DFT results

Crystal; Space group; Theory; Energy separation ΔE to the next valence band [eV]
AgScSe₂; Cm, #8; r2SCAN; 0.15
Ag2PbO2; C2/c; r2SCAN; 0.13
Tl₃MgHg₂F₉; P3̄m1, #164; r2SCAN; 0.00
sillenite-type bismuth silicon oxide; -; r2SCAN; 0.00
Cs₃AcV₂S₈; P3̄m1, #164; r2SCAN+rVV10; 0.00
Li₂BaHfCl₈; C2/m, #12; r2SCAN+rVV10; 0.06
BaLaO₂I; P2₁/m, #11; r2SCAN+rVV10; 0.05
NaGe3SbTe5; R3m; r2SCAN+rVV10; 0.06
LaBiTe; Pnma; r2SCAN+rVV10; 0.40
C₁₀H₁₆N₄O₅; C2/c, #15; r2SCAN+rVV10; 0.00
Rb2TlSb; P21/m; r2SCAN+rVV10; 0.02
C₁₃H₂₀O₃; P1̄, #2; r2SCAN+rVV10; 0.02
Rb₂KLuCl₆; Fm3̄m, #225; r2SCAN+rVV10; 0.00
CsBa2Al2F11; I4/mmm; r2SCAN; 0.00
C₁₆H₂₂F₄I₂N₂; P1̄, #2; r2SCAN+rVV10; 0.15
BaSb2Te4; Cmcm; r2SCAN+rVV10; 0.15